Computed values

Crystal, System, Functional, Remark, "Complex binding energy (p-type limit, E_F = E_v, positive means attraction) [eV]"
zinc oxide (ZnO), (S_O + S_O) complex, HSE06 hybrid DFT, the host may rearrange around S_O(+2), 0.74